G₀W₀@r2SCAN predicts that D022-TiGa3 has a lifetime of electrons at 2 eV by G0W0 of 8.1 fs, an inelastic mean free path of electrons at 2 eV by G0W0 of 2.6 nm, an inelastic mean free path of electrons at 5 eV by G0W0 of 1.4 nm, a lifetime of holes at 2 eV by G0W0 of 7.3 fs and an inelastic mean free path of holes at 2 eV by G0W0 of 6.0 nm.

DFT (r2SCAN) predicts that Na4F (space group R-3m, No. 166) has a phonon-limited resistivity at 300 K along the best direction of 2.89 μΩ cm.

r2SCAN+U gives sodium cuprate(III) (space group Amm2, No. 38) a bulk modulus of 78 GPa.

DFT (r2SCAN) predicts that indium(III) hydroxide (space group R-3, No. 148) has a volume of 9.0 Å³ per atom.

DFT (r2SCAN) predicts that Zr3TaO3NS4 (space group C2/m, No. 12) has a magnetic moment of 0.00 μB per atom.

DFT (r2SCAN) gives the scheelite-type zirconium orthogermanate (001) surface a surface energy of 1.14 J/m².

r2SCAN+rVV10 gives RaCdSiS4 (space group Ama2, No. 40) a shear modulus of 17 GPa and a Young's modulus of 43 GPa.

isotropic Eliashberg theory in r2SCAN predicts that ScZr3N4 (space group Pm-3m, No. 221) has a superconducting temperature by isotropic Eliashberg theory in r2SCAN, with any correction for spin-orbit coupling of 5.6 K.

r2SCAN, from the Fermi surface gives V3P2S (space group P6_3/mmc, No. 194) a mean plasma frequency of 2.59 eV.

DFT (r2SCAN) predicts that the Pt6GaAl (110) surface (space group Fm-3m, No. 225) has a work function of 4.84 eV.

hybrid DFT (HSE06) gives RhAsSe (space group Pca2_1, No. 29) a computed band gap of 1.49 eV.

Experimentally, BP (zincblende, F-43m) has a thermal conductivity of 4.6 W/(cm K). DFT (r2SCAN) predicts that boron monophosphide (space group P6_3mc, No. 186) (temperature: 300) has a lattice thermal conductivity along c at 300 K by the Boltzmann equation in r2SCAN of 300.46 W/(m K).

phonons at Γ and the response to a field (r2SCAN+rVV10) gives Sc2TeSe2 (space group Immm, No. 71) a static permittivity, as AMSET was given it of 20.7 and a polar phonon's effective energy of 33 meV.

DFT (r2SCAN) predicts that BeSnN2 (space group Pna2_1, No. 33) has a volume of 10.9 Å³ per atom.

DFT (r2SCAN) predicts that TiNbO2 (space group R-3m, No. 166) has a volume of 11.8 Å³ per atom.

hybrid DFT (HSE06) predicts that Bi2Th2O6Se (space group I4/mmm, No. 139) has a computed band gap of 0.95 eV.